Simulation summary

We ran DFT-r2SCAN on the neutral B_i defect in Be17Ta2 (R-3m, rhombohedral) (supercell of 38 atoms, under beryllium-rich conditions) and found that its formation energy is 1.84 eV.
We ran DFT-r2SCAN on the neutral V_Al defect (site 1 of 4) in Al (aluminum) (P31m, trigonal) (54-atom simulation cell, with respect to the elemental phases) and found that its formation energy is 0.60 eV.
We ran mBEEF on the neutral He_i defect in SrBPO5 (strontium borophosphate) (P3121, trigonal) (24-atom simulation cell, with respect to the elemental phases) (remark: doubtful: it includes the strain energy of another functional's geometry) and found that its formation energy is 1.00 eV.
When the neutral V_Cd defect (site 1 of 4) in Cd4Zn3SeTe6 (R3m, rhombohedral) (42-atom simulation cell, with respect to the elemental phases) is calculated with SOGGA (remark: doubtful: it includes the strain energy of another functional's geometry), the formation energy is 2.37 eV.